DFT results

Ta5W4 in I4/mmm / r2SCAN, for its lowest face / surface energy: 2.92 J/m² / work function: 4.87 eV
Sc5SbTe5 in Cm, No. 8 / r2SCAN, for its lowest face / surface energy: 0.62 J/m² / work function: 3.97 eV
Ba3In2Sn3 in Cmcm, No. 63 / r2SCAN+rVV10, for its lowest face / surface energy: 0.41 J/m² / work function: 2.44 eV
AuSbTe in C2/c, No. 15 / r2SCAN+rVV10, for its lowest face / surface energy: 0.40 J/m² / ionisation energy of the face: 4.88 eV
AuGa2 in Fm-3m, No. 225 / r2SCAN, for its lowest face / surface energy: 0.75 J/m² / work function: 4.37 eV
Zr3Bi2Te in Cmcm, No. 63 / r2SCAN+rVV10, for its lowest face / surface energy: 0.83 J/m² / work function: 3.98 eV
Sc3NiC4 in Immm, No. 71 / r2SCAN, for its lowest face / surface energy: 1.57 J/m² / work function: 3.38 eV
SmPd3S4 in Pm-3n, No. 223 / r2SCAN, for its lowest face / surface energy: 0.80 J/m² / work function: 5.06 eV
LuInO3 in P63cm, No. 185 / r2SCAN, for its lowest face / surface energy: 1.04 J/m² / ionisation energy of the face: 5.95 eV
YZrGa in I4/mmm, No. 139 / r2SCAN, for its lowest face / surface energy: 0.87 J/m² / work function: 2.91 eV
Sr3V2O8 in R-3m / r2SCAN, for its lowest face / surface energy: 0.70 J/m² / ionisation energy of the face: 6.80 eV
NiSi2 in Fm-3m / r2SCAN, for its lowest face / surface energy: 1.14 J/m² / work function: 4.66 eV [experiment: work function 5.03 eV]
MgTi5N6 in C2/m, No. 12 / r2SCAN, for its lowest face / surface energy: 1.44 J/m² / work function: 2.65 eV
stannite-type Cu2CdGeTe4 / r2SCAN+rVV10, for its lowest face / surface energy: 0.45 J/m² / ionisation energy of the face: 4.83 eV
Ba2WO5 in Pnma, No. 62 / r2SCAN, for its lowest face / surface energy: 0.48 J/m² / ionisation energy of the face: 3.92 eV
CrB-type HfAl / r2SCAN, for its lowest face / surface energy: 1.87 J/m² / work function: 4.27 eV
Heusler Co2NbAl / r2SCAN, for its lowest face / surface energy: 2.64 J/m² / work function: 4.45 eV
Nb4NiBi2 in I4/mcm, No. 140 / r2SCAN, for its lowest face / surface energy: 0.81 J/m² / work function: 4.50 eV
CuGa5Te8 in P-42m / r2SCAN+rVV10, for its lowest face / surface energy: 0.37 J/m² / ionisation energy of the face: 4.90 eV
CaHf4N5 in R-3m, No. 166 / r2SCAN, for its lowest face / surface energy: 1.45 J/m² / work function: 1.93 eV
SmIrIn2 in Cmcm, No. 63 / r2SCAN+rVV10, for its lowest face / surface energy: 1.18 J/m² / work function: 3.30 eV
YGaN2 in Pna21 / r2SCAN, for its lowest face / surface energy: 1.30 J/m² / ionisation energy of the face: 3.57 eV
Ho2CuSb4 in P-4m2, No. 115 / r2SCAN+rVV10, for its lowest face / surface energy: 0.88 J/m² / work function: 4.36 eV
LaMg6Ge2 in P4/mmm, No. 123 / r2SCAN, for its lowest face / surface energy: 0.78 J/m² / work function: 3.90 eV
chalcopyrite cadmium tin diphosphide / r2SCAN+rVV10, for its lowest face / surface energy: 0.83 J/m² / ionisation energy of the face: 5.49 eV
Cu8Ge in Cmcm, No. 63 / r2SCAN+rVV10, for its lowest face / surface energy: 1.51 J/m² / work function: 4.82 eV
Sr4LaO(BO3)3 in Cm, No. 8 / r2SCAN, for its lowest face / surface energy: 0.66 J/m²
SrNiZn in C2/m, No. 12 / r2SCAN, for its lowest face / surface energy: 0.51 J/m² / work function: 2.08 eV
RuNbO4 in I41md, No. 109 / r2SCAN, for its lowest face / surface energy: 1.08 J/m² / work function: 5.87 eV
Y2B3C2 in Cmmm, No. 65 / r2SCAN, for its lowest face / surface energy: 1.31 J/m² / work function: 2.87 eV
HfTi3N4 in Cmmm / r2SCAN, for its lowest face / surface energy: 1.50 J/m² / work function: 2.51 eV
ZrPd6Au in P4/mmm, No. 123 / r2SCAN, for its lowest face / surface energy: 1.39 J/m² / work function: 5.06 eV